DFT results

r2SCAN gives neutral Si_Ge in CoNiGeSi in Pmn21 (32-atom host supercell) a density of electronic states g(E) within roughly 0.4 eV on either side of the Fermi level of 0.332 states/eV per atom.